wurtzite-structure AlN containing 33.3 at.% zinc and 16.7 at.% tantalum relative to total cations, σ = 0, single SQS configuration, Al24Zn16Ta8N48 by r2SCAN+rVV10 (remark: this method missed its lab check; linear only in small strains) → kt² 14.9 %
Sn–O bond cleavage in Sn(OH)3-OSn(OH)3 (a cluster model of SnO2) by HF in aqueous solution, 4 added explicit waters, c(etchant) = 1 mol/L, via initial addition of the new group to the metal by PBE0-D3(BJ)/SMD//B3LYP-D4 (remark: this method missed its lab check; the change with temperature is unreliable; the metal has fewer neighbors than in many solids, so may react far more easily than its film; the metal may hold too few waters; ωB97M-V's barriers on metals are below measured ones; forms with a further bridge, which can be much lower, were left out) → log10 of the per-bond transition state theory rate in s⁻¹ at 80 °C in 1 M etchant 4.6
α-cristobalite SiO2(101) surface with 4.9 NH2 groups per nm², reaction aniline → NHPh* + H* (by N-H scission, opening one of the surface's Si-O bonds), in-plane cell area 1.63 nm², pressure of the gas 10 Pa by transition-state theory on ωB97M-V//r2SCAN+rVV10 (remark: r2SCAN+rVV10 missed its lab check on sticking probabilities; the slab has a lower form; the surface is metastable, as it has a lower form; with estimated vibrations) → log10 of the rate constant from the adsorbed state in s⁻¹ at 250 °C -9.3
clean In2O3(111), bixbyite (D5_3) structure, reaction In* + 3 HCl(g) + PMe3(g) → In vacancy holding 3 H + InCl3(PMe3)(g) at a top In atom (originally bonded to 5 O), lateral cell area of 1.78 nm² by ωB97M-V//r2SCAN+rVV10 (remark: not checked against measurements; the last uptake includes an O atom's return to its site) → overall reaction energy per atom removed -2.83 eV
anatase TiO2:Al,F (1 Al replacing Ti, 1 F replacing O, 8-formula-unit cell), space group Cm, lowest-energy configuration sampled, fully relaxed at zero pressure by r2SCAN+rVV10 (remark: not checked against measurements) → shortest unit-cell edge 3.757 Å, median cell edge length 3.765 Å, longest lattice parameter 9.490 Å, unit-cell volume per formula unit (V/Z) 33.55 Å^3, maximum ionic displacement relative to the ideal sites 0.16 Å
clean Mo(110) surface, Cl atom (bonded to Mo, and to 2 Mo of the surface) of intact adsorbed MoO2Cl2, coverage = 0.89/nm2 by PBEsol ΔSCF on r2SCAN+rVV10 geometries (remark: not checked against measurements; partly dissociated, with a bond stretched by over 18%; at best metastable, as a reacted form is lower) → Cl 2p3/2 binding energy shift relative to Cl bonded to Mo in gas-phase MoO2Cl2 (work function of the adsorbate-free surface added) -2.85 eV
RuH(PF3)* on Ru(0001) by rev-vdW-DF2 (remark: this method missed its lab check; a bond is so stretched that an adsorbate may be little more than its pieces; a ligand is bound by another atom than usual) → energy of formation from Ru(s), HF(g), PH3(g) and H2(g) -2.27 eV
4H-CSi, Be atom occupying a Si lattice site (Be_{Si}), 4H, hexagonal Si site, charge state -2 by HSE06 hybrid DFT → on-site force constant of Be along the softest direction 10.6 eV/Å², Be self-force constant in the principal direction of intermediate stiffness 11.2 eV/Å², maximum principal value of the onsite force-constant tensor Φii of the beryllium atom 11.2 eV/Å²